Calculated properties

Calculations on an O atom (bonded to 2 In, 1 Ga and 1 Zn; 3.19 Å from the defect) at an O vacancy (charge 0; the missing O was bonded to 1 In and 3 Ga; nearest metals Ga at 1.8 Å, Ga at 2.3 Å, Ga at 2.3 Å, In at 2.4 Å and Ga at 3.6 Å) in InGaZnO4 in the amorphous phase with HSE06 on r²SCAN geometries (remark: such values missed their lab check; a learned potential made the glass; it may ionize in a larger cell) yield a ¹⁷O quadrupolar coupling constant C_Q of 2.92 MHz.